How well do first-principles methods describe ErNi2Al3 (P6/mmm)?

Lattice constant a: expt.: 9.01 Å (HoNi2.6Ga2.4 type) | calculated: GGA-PBE 8.972 Å
Lattice constant c: expt.: 4.049 Å (HoNi2.6Ga2.4 type) | calculated: GGA-PBE 4.058 Å